Calculated properties

Hf₃S₃TeSe₂, free-standing 2D crystal by revTPSS (remark: doubtful: it includes the strain energy of another functional's geometry) => energy of mixing from HfSTe and HfSSe as such sheets 2.657 meV/atom
Hf₄S₄Te₃Se, free-standing 2D crystal by SevenNet-l3i5 (machine-learned potential) (remark: doubtful: the cell and its end members may not have kept one structure) => energy of mixing from HfSTe and HfSSe as such sheets -4.663 meV/atom